First-principles data

Formula	Space group	System	Functional	Remark	Initial-state La 3d binding-energy shift from the perfect crystal (one atom 3.2 Å from the defect's centre) [eV]	Initial-state La 3d binding-energy shift from the perfect crystal (one atom 3.3 Å from the defect's centre) [eV]	Initial-state La 3d binding-energy shift from the perfect crystal (one atom 3.5 Å from the defect's centre) [eV]	Initial-state La 3d binding-energy shift from the perfect crystal (one atom 3.6 Å from the defect's centre) [eV]	Initial-state La 3d binding-energy shift from the perfect crystal (one atom 4.0 Å from the defect's centre) [eV]	Initial-state La 3d binding-energy shift from the perfect crystal (one atom 4.6 Å from the defect's centre) [eV]
hexagonal La2O3	P-3m1	Ge on La's site next to interstitial H, charge +2	r2SCAN	such values missed their lab check, which had only other elements	0.40	0.41	0.26	0.22	0.31	0.32